Al3P2Sb (P-4m2, tetragonal) by PET-MAD-S 1.6 (machine-learned potential) → volume 23 Å³/atom